DFT results

Formula, Symmetry, Case, Functional, Remark, net spin moment [μB/atom], expt.
TiOHCl, "Pmm2, #25", -, LDA, -, 0.1, -
Pt6FeMn, "P4/mmm, #123", -, revPBE, -, 1.1, -
NiPSe3 (nickel phosphorus triselenide), "R3, #146", "(0001)-plane biaxial strain: +1.5%, cell clamped out of plane", TASK, -, 0.0, -
Mn3ZnAg2O8, "R-3m, #166", -, r2SCAN, -, 0.6, -
CuCo2, "I4/mcm, #140", external pressure of 3 GPa, PBE, -, 1.1, -
CoNaCs2F6, "R-3m, #166", +0.5% biaxial strain parallel to (0001), r2SCAN+rVV10, -, 0.4, -
VGaO2Se2, "P-6m2, #187", -, LDA, -, 0.1, -
Co2Rh, "P-3m1, #164", -, r2SCAN+rVV10, -, 1.5, -
Re2S3Te, "P3m1, #156", -, LDA, -, 0.0, -
VMgPCl, "P4/mmm, #123", lattice fixed to that of MgVPBr, PBEsol, -, 0.0, -
FeRuIn2O6, "R3, #146", lattice fixed to that of Bi2RuFeO6, WC, doubtful, 0.3, -
Cu2CoSnS4 (copper cobalt tin sulphide), "Fmm2, #42", +2% axial strain in the [001] direction, PBEsol, -, 0.0, -
Co2Nb, "P-3m1, #164", lattice fixed to that of VCo2, LAK, -, 1.0, -
MgFe2O4 (magnesium ferrite), "I4_1/amd, #141", -1.6% axial strain in the [100] direction, WC, -, 0.0, "unstrained MgFe2O4 (spinel, Fd-3m): saturation moment per atom 0.157 μB (extrapolated to 0 K)"
In2FeO4, "Imma, #74", -, PBE+U, -, 0.0, -
PbCo4Fe2Si, "R-3m, #166", +0.5% biaxial strain parallel to (0001), PBE, -, 1.2, -
Fe2PCl, "P4mm, #99", -, LDA, -, 1.1, -
PdNi, "R-3m, #166", lattice fixed to that of NiCu, PBE, -, 0.0, -
V3Cr2O9, "Cc, #9", -, PBE+U, -, 0.6, -
Cd3MnO4, "Pm-3m, #221", -, r2SCAN, not the ground state, 0.6, -
TiCrCN, "R3m, #160", -, PBE, -, 0.5, -
ScYTi2O6, "P3m1, #156", external pressure of 3 GPa, PBE, -, 0.2, -
Cu2HfVO4, P4/mmm, -, LDA, -, 0.3, -
MnCdTe2, "P3m1, #156", -, PBEsol, not the ground state, 1.2, -